At the r2SCAN+rVV10 level, a C atom (bonded to 3 H and Al; one of 2 alike) of intact adsorbed AlMe2Cl on (10$\bar{1}$0) surface of AlN with one OH group bound to each outermost aluminum atom and one hydrogen atom to each outermost nitrogen atom (1.08 nm⁻² coverage) (remark: the surface is metastable, as it has a lower form) shows a minimum C–H bond length of 1.09 Å, a largest bonded C–H distance of 1.10 Å, an internuclear distance of the carbon-aluminum bond of 1.95 Å and a height along the surface normal, measured from the adsorbate-free slab's topmost heavy atom of 2.8 Å.